crystal; space group; method; remark; mean linear expansion coefficient α at room temperature [ppm/°C]; linear thermal expansion coefficient perpendicular to the c axis at room temperature [ppm/°C]; linear thermal expansivity along c at room temperature [ppm/°C]; Grüneisen coefficient at a temperature of 300 K
D019 Ti3Ga; P63/mmc; PBEsol; doubtful: the k-mesh, or the interpolation on it, may be too coarse; 8.832; 9.091; 8.314; 1.385